DFT results

With r2SCAN+rVV10, we obtain for the (10-13) AsClTe surface in P3c1 (remark: perhaps lowered by a distortion) an E_surf of 0.32 J/m^2.
With r²SCAN, we obtain for the (211) surface of BaI2 in Fm-3m an E_surf of 0.22 J/m^2.